DFT results

| formula | system | theory | density of states within about 0.4 eV of the Fermi energy [states/eV per atom] |
|---|---|---|---|
| C14 Laves phase Zn$_{2}$Mg | Li$_\text{Mg}$, 25% Li-doped | PBE | 0.273 |